First-principles data

## Pb₂TiRuO₆ (No. 123)
r2SCAN results
remark: doubtful
formation energy: -1.82 eV per atom

## ZrMo3Fe3Si6 (Cmm2)
PET-OMat-S (machine-learned potential) results
remark: not the ground state
shear modulus (Hill average): 93.52 GPa
Young's modulus (Hill average): 237.6 GPa
Poisson's ratio (Hill average): 0.270
longitudinal speed of sound in a polycrystal: 6.831 km/s
transverse speed of sound in a polycrystal: 3.833 km/s
elastic Debye temperature: 522.6 K

## PbCd₄Te₅ (No. 12)
SevenNet-l3i5 (machine-learned potential) results
volume: 30.0 Å³ per atom

## SnSb₂P₂I₂ (No. 160)
LDA results
volume: 26.6 Å³ per atom

## silver gallate (No. 156)
LDA results
remark: doubtful
density of states within about 0.2 eV of the Fermi level: 0.211 states/eV per atom

## ordered Sn₀.₂₅Si₀.₇₅ (No. 115), +2.25% strain along the [110] axis, no transverse cell relaxation
PBE results
lowest optical phonon at the zone centre (negative if imaginary): 100.5 cm⁻¹

## SnSeN₂S (No. 119), +2% strain applied along the [110] axis
WC results
volume: 16.3 Å³ per atom

## KScHf₂O₆ (No. 38)
PBE results
volume: 14.0 Å³ per atom

## Li₂CdZnF₆ (No. 146), -0.5% isotropic strain within the (112̄0) plane
PBEsol results
mean electron effective mass: 0.53 electron masses

## TaNb₅N₆ (No. 174)
MACE-MPA-0 (machine-learned potential) results
volume: 11.5 Å³ per atom

## W₃SiC₄ (No. 215)
PBEsol results
density of states within about 0.2 eV of the Fermi level: 0.495 states/eV per atom

## diantimony triselenide, sheet, biaxially strained in plane by +2%
PBEsol results
hole mass (harmonic mean over directions): 0.562 m_e

## ZrTi₃NbN₅ (No. 107), +2.4% isotropic strain within the (001) plane
PBEsol results
volume: 10.5 Å³ per atom

## Co₂Ni₃Cu₃ (No. 99), -1% isotropic strain within the (110) plane
PBEsol results
calculated band gap: 0.00 eV

## Co₉Cu₅ (No. 156)
r2SCAN results
net magnetic moment: 1.13 μB per atom

## MgAl (No. 166)
PBEsol results
volume: 19.1 Å³ per atom